{"formula": "AlCuMg2 (110)", "sg": "P4mm", "case": "film thickness 6.4 Å", "xc": "PBEsol", "remark": "doubtful", "N(E) within ~0.2 eV of E_F [states/eV per atom]": 0.495}
{"formula": "Mn5Nb4Ta", "sg": "P4/mmm", "xc": "N12", "N(E) within ~0.2 eV of E_F [states/eV per atom]": 0.327}
{"formula": "In4La5Sr", "sg": "P4/mmm", "xc": "HSE06", "N(E) within ~0.2 eV of E_F [states/eV per atom]": 0.589}
{"formula": "Zn2Ca2Sr (100)", "sg": "Cmmm", "case": "film thickness 8.8 Å", "xc": "HSE06", "remark": "doubtful", "N(E) within ~0.2 eV of E_F [states/eV per atom]": 0.692}
{"formula": "MoTaB (001)", "sg": "Cmcm", "case": "film thickness 4.7 Å", "xc": "r2SCAN+rVV10+SOC", "N(E) within ~0.2 eV of E_F [states/eV per atom]": 0.445}
{"formula": "SnCu3Pt4", "sg": "I4/mmm", "xc": "r2SCAN", "N(E) within ~0.2 eV of E_F [states/eV per atom]": 0.322}
{"formula": "Zn4Pt2La (001)", "sg": "P4_2/mnm", "case": "film thickness 10.5 Å", "xc": "PBEsol", "remark": "doubtful", "N(E) within ~0.2 eV of E_F [states/eV per atom]": 0.526}
{"formula": "Pd3PtMg2", "sg": "Cmmm", "xc": "HSEsol", "N(E) within ~0.2 eV of E_F [states/eV per atom]": 0.295}
{"formula": "RuHf2Si2", "sg": "C2/m", "xc": "HISS", "N(E) within ~0.2 eV of E_F [states/eV per atom]": 0.241}
{"formula": "FeNb2Ta3 (010)", "sg": "Cmmm", "case": "film thickness 13.5 Å", "xc": "PBEsol", "N(E) within ~0.2 eV of E_F [states/eV per atom]": 0.985, "spin polarization around the Fermi energy [%]": 6.40, "maximum local spin moment [Bohr magnetons]": 0.570}
{"formula": "Al3Au2NiZrSc2", "sg": "Amm2", "xc": "r2SCAN+rVV10", "N(E) within ~0.2 eV of E_F [states/eV per atom]": 0.384}
{"formula": "Zr2CoSi", "sg": "Pmc21", "case": "(010) surface, 15.9 Å film", "xc": "r2SCAN+rVV10", "N(E) within ~0.2 eV of E_F [states/eV per atom]": 0.998}
{"formula": "IrCa6Sr2", "sg": "Fm-3m", "xc": "HSE06", "remark": "doubtful", "N(E) within ~0.2 eV of E_F [states/eV per atom]": 0.598}
{"formula": "ZrAuGa", "sg": "P-6m2", "xc": "r2SCAN-L", "N(E) within ~0.2 eV of E_F [states/eV per atom]": 0.318}
{"formula": "IrFe7 (100)", "sg": "I4/mmm", "case": "film thickness 6.0 Å", "xc": "r2SCAN", "N(E) within ~0.2 eV of E_F [states/eV per atom]": 0.859, "maximum local spin moment [Bohr magnetons]": 3.118}
{"formula": "MgLaNi2Si2", "sg": "P-3m1", "case": "(11-20) surface, 4.1 Å film", "xc": "HSE06", "N(E) within ~0.2 eV of E_F [states/eV per atom]": 0.531}
{"formula": "Ir2Rh", "case": "(001) film, about 11 Å thick, with Co for the outermost Rh", "xc": "HSEsol", "N(E) within ~0.2 eV of E_F [states/eV per atom]": 0.789, "spin polarization around the Fermi energy [%]": 1.37, "maximum local spin moment [Bohr magnetons]": 2.289}
{"formula": "PdRh (11-20)", "sg": "P3m1", "case": "film thickness 8.1 Å", "xc": "rev-vdW-DF2", "N(E) within ~0.2 eV of E_F [states/eV per atom]": 1.759}
{"formula": "IrTa8 (110)", "sg": "I4/mmm", "case": "film thickness 20.5 Å", "xc": "HSE06", "N(E) within ~0.2 eV of E_F [states/eV per atom]": 0.735}
{"formula": "Hf3N", "sg": "R-3c", "xc": "PBEsol", "N(E) within ~0.2 eV of E_F [states/eV per atom]": 0.693, "modulus of rigidity (Hill average) [GPa]": 86.07, "E_VRH [GPa]": 218.9, "elastic tensor component C11 [GPa]": 269.4, "elastic tensor component C12 [GPa]": 105.9, "elastic tensor component C13 [GPa]": 105.8}
{"formula": "Ga2ZrHf", "sg": "I-4m2", "xc": "HSE06", "N(E) within ~0.2 eV of E_F [states/eV per atom]": 0.368}
{"formula": "CaBaSb (101)", "sg": "P4/nmm", "case": "film thickness 12.9 Å", "xc": "HSE12s", "N(E) within ~0.2 eV of E_F [states/eV per atom]": 0.821}
{"formula": "Pt2IrS6", "sg": "C2/m", "case": "isolated sheet, 1 ML", "xc": "MS1", "N(E) within ~0.2 eV of E_F [states/eV per atom]": 0.645}
{"formula": "Nb2TaSi2 (100)", "sg": "P4/mbm", "case": "film thickness 13.4 Å", "xc": "r2SCAN+SOC", "N(E) within ~0.2 eV of E_F [states/eV per atom]": 0.510}